| Compound | Space group | System | Method | Work function Φ [eV] |
|---|---|---|---|---|
| Ga4Co2Mn | R-3m, #166 | (01-12) surface | DFT (r2SCAN) | 4.31 |
| AgLa3N | Pnma, #62 | (100) surface | DFT (r2SCAN) | 2.42 |